[r2SCAN+rVV10] Ba2SnSb3 (space group Pnma): ΔEf = -0.84 eV atom⁻¹
[r2SCAN+rVV10] ZnBeTe₂ (space group P4̄m2): ΔEf = -0.48 eV atom⁻¹
[r2SCAN] Sc2InSn3 (space group I41/amd): ΔEf = -0.49 eV atom⁻¹
[r2SCAN] AgMg3O4 (space group Pm-3m): ΔEf = -2.18 eV atom⁻¹